First-principles data

Hf4GaC3 (P63/mmc); r2SCAN meta-GGA; volume-normalised absorption cross-section of a small spherical particle in water over 400–700 nm: 16 μm²/μm³; volume-normalised absorption cross-section of a small spherical particle in water over 700–1350 nm: 5.6 μm²/μm³
C4H5ErN2O7S (No. 14); r2SCAN+rVV10 shifted to the HSE06 gap; refractive index n<sub>b</sub> at 589 nm: 1.61; n(589 nm) at 32° from c: 1.79; refractive index n at 50° from [100] (λ = 589 nm): 1.83
trigonal LaRhPdSn (P-3m1, trigonal); r2SCAN meta-GGA; volume-normalised absorption cross-section of a small spherical particle in water over 400–700 nm: 22 μm²/μm³; volume-normalised absorption cross-section of a small spherical particle in water over 700–1350 nm: 7.4 μm²/μm³
cubic Cs<sub>4</sub>CaSn<sub>3</sub>Br<sub>12</sub> (Im-3m, cubic); r2SCAN+rVV10; E<sub>form</sub>: -1.6 eV/atom
tetragonal Ba<sub>2</sub>MgSn<sub>7</sub> (P-4m2, tetragonal); r2SCAN meta-GGA; colour parameter L*: 83; colour parameter a*: -1; CIE b*: 1; CIE 1976 a,b chroma: 2
orthorhombic AgCrHfS<sub>4</sub> (Imma, orthorhombic); r2SCAN meta-GGA; maximum sphere-projected spin moment: 2.79 μB; ΔE (lowest non-altermagnetic order minus lowest altermagnetic order): -33 meV per magnetic atom
α-SnF2 (C2/c); r2SCAN meta-GGA; mean Bader atomic volume of tin: 23.0 Å3; mean Bader atomic volume of fluorine: 14.9 Å3
CuAg2Au8 (C2/m); r2SCAN meta-GGA; electric field gradient (EFG) V<sub>zz</sub> at silver nuclei: -1.05 ×10²¹ V/m²; asymmetry parameter η of the Ag EFG tensor: 0.26
tetragonal Ba<sub>5</sub>Al<sub>4</sub>Bi<sub>5</sub> (P4nc, tetragonal); r2SCAN+rVV10; plasma energy ħω_p: 1.08 eV; square root of the mean-square Fermi velocity: 1.61 ×10⁵ m/s; ρ·λ: 71.1 ×10⁻¹⁶ Ω m²; lowest free-carrier plasma energy: 1.03 eV; largest intraband plasma frequency: 1.11 eV; figure of merit ρλ along the optimal transport axis: 68.8 ×10⁻¹⁶ Ω m²
infinite-layer SrFeO<sub>2</sub> (P4/mmm, tetragonal); GW (G0W0 from r2SCAN); calculated smallest direct band-gap energy E<sub>g</sub>,dir: 1.29 eV; bandgap calculated with spin–orbit coupling (SOC): 0.97 eV; quasiparticle weight at the valence band maximum: 0.64; Z<sub>CBM</sub>: 0.77
orthorhombic LaNi<sub>5</sub>Zn<sub>7</sub> (Imm2, orthorhombic); r2SCAN meta-GGA; volume-normalised absorption cross-section of a small spherical particle in water over 400–700 nm: 17 μm²/μm³; volume-normalised absorption cross-section of a small spherical particle in water over 700–1350 nm: 4.3 μm²/μm³
Sc5MgGa3 (P63/mcm); r2SCAN meta-GGA; calculated E<sub>g</sub>: 0.0 eV
monoclinic Sr<sub>2</sub>La<sub>3</sub>PaN<sub>6</sub> (C2/m, monoclinic); r2SCAN meta-GGA; electric field gradient (EFG) V<sub>zz</sub> at strontium nuclei: 2.93 ×10²¹ V/m²; asymmetry parameter η of the Sr EFG tensor: 0.22; magnitude of C<sub>Q</sub>(Sr): 21.6 MHz; highest pure quadrupole resonance frequency of strontium: 3.59 MHz; electric field gradient (EFG) V<sub>zz</sub> at protactinium nuclei: -26.1 ×10²¹ V/m²; asymmetry parameter η of the Pa EFG tensor: 0.22
trigonal Ti<sub>3</sub>TaGa<sub>2</sub>N<sub>2</sub> (P3m1, trigonal); r2SCAN meta-GGA; colour parameter L*: 78; colour parameter a*: -4; CIE b*: 0.00; CIE 1976 a,b chroma: 4
monoclinic Rb<sub>5</sub>Tc<sub>2</sub>O<sub>6</sub> (C2/c, monoclinic); r2SCAN meta-GGA; net spin moment: 0.1 μB per atom
tetragonal BaLa<sub>4</sub>Cu<sub>5</sub>O<sub>12</sub> (P4/m, tetragonal); r2SCAN meta-GGA; volume: 13 Å3/atom
cubic Ti<sub>6</sub>PtSn (Pm-3, cubic); r2SCAN meta-GGA; avg. spin mag. moment per Ti (own + induced): 0.08 μB
monoclinic C<sub>18</sub>H<sub>14</sub>Cl<sub>2</sub>CoN<sub>2</sub> (P2/c, monoclinic); r2SCAN+rVV10; E<sub>hull</sub>: 187 meV atom⁻¹; cohesive energy E<sub>c</sub>: 5.19 eV/atom; density: 1.71 g/cc
Mg8Ag6In (R-3); r2SCAN meta-GGA; E<sub>form</sub>: -0.1 eV/atom
orthorhombic Ba<sub>2</sub>AuZn (Amm2, orthorhombic); r2SCAN meta-GGA; Ba 5d PDOS at E<sub>F</sub> (states/eV/Ba atom): 1.09; Au 5d PDOS at E<sub>F</sub> (states/eV/Au atom): 0.042; Zn 3d PDOS at E<sub>F</sub> (states/eV/Zn atom): 0.006
Sm9Sb5O5 (P4/n); r2SCAN meta-GGA; Sm 5d orbital occupancy per atom: 1.8; band center ε_5d − E<sub>F</sub> of occupied Sm states: -3.89 eV; Sb 5s orbital occupancy per atom: 1.5; band center ε_5s − E<sub>F</sub> of occupied Sb states: -9.70 eV; Sb 5p orbital occupancy per atom: 3.9; band center ε_5p − E<sub>F</sub> of occupied Sb states: -2.75 eV
orthorhombic K<sub>2</sub>CdF<sub>4</sub> (Pbam, orthorhombic); r2SCAN meta-GGA; average Bader charge of K: 0.89 e; average Bader charge of Cd: 1.47 e; average Bader charge of F: -0.81 e
AgGa11Sn (C2/m); r2SCAN meta-GGA; ε<sub>1</sub> at 633 nm: -47; imaginary permittivity ε″ at 633 nm: 25
orthorhombic Sr<sub>3</sub>GeTe<sub>4</sub> (Pmn2<sub>1</sub>, orthorhombic); HSE06 hybrid DFT; calculated E<sub>g</sub>: 2.2 eV
K3NaMg2Sn2 (Pm); r2SCAN meta-GGA; hole effective mass at 7° from [10−1]: 0.45 m0; b-axis hole mass m<sub>h</sub>,b: 0.90 m0; hole effective mass at 7° from [101]: 3.6 m0
orthorhombic Mg<sub>4</sub>GaAl (Amm2, orthorhombic); r2SCAN meta-GGA; average Bader charge of Mg: 1.24 e; average Bader charge of Ga: -2.42 e; average Bader charge of Al: -2.54 e
trigonal CaCu<sub>2</sub>AgAs<sub>2</sub> (P-3m1, trigonal); r2SCAN meta-GGA; density of electronic states at ε<sub>F</sub>: 0.49 per eV per atom
monoclinic NaBa<sub>3</sub>Pu<sub>2</sub>O<sub>9</sub> (Cm, monoclinic); r2SCAN meta-GGA; electron effective mass m<sub>e</sub>* along the b direction: 16 m0
tetragonal VPd<sub>14</sub>Pt (P4/mmm, tetragonal); r2SCAN meta-GGA; V 3d orbital occupancy per atom: 3.6; band center ε_3d − E<sub>F</sub> of occupied V states: -2.05 eV; Pd 4d orbital occupancy per atom: 9.3; band center ε_4d − E<sub>F</sub> of occupied Pd states: -2.68 eV; Pt 5d orbital occupancy per atom: 8.9; band center ε_5d − E<sub>F</sub> of occupied Pt states: -3.10 eV
monoclinic Rb<sub>2</sub>YPaTe<sub>4</sub> (P2/m, monoclinic); r2SCAN+rVV10; volume: 37 Å3/atom
LaCoBN (P4/nmm); r2SCAN meta-GGA; electric field gradient (EFG) V<sub>zz</sub> at lanthanum nuclei: 0.48 ×10²¹ V/m²; asymmetry parameter η of the La EFG tensor: 0.00; magnitude of C<sub>Q</sub>(La): 2.37 MHz; highest pure quadrupole resonance frequency of lanthanum: 0.509 MHz; electric field gradient (EFG) V<sub>zz</sub> at cobalt nuclei: 4.50 ×10²¹ V/m²; asymmetry parameter η of the Co EFG tensor: 0.00
Sc4MnZn3 (P4/mmm); r2SCAN meta-GGA; Sc 3d PDOS at E<sub>F</sub> (states/eV/Sc atom): 1.18; Mn 3d PDOS at E<sub>F</sub> (states/eV/Mn atom): 1.05; Zn 3d PDOS at E<sub>F</sub> (states/eV/Zn atom): 0.020